DFT results

| formula | space group | theory | formation energy [eV/atom] |
|---|---|---|---|
| NiGe | Pmmn | PBE | -0.21 |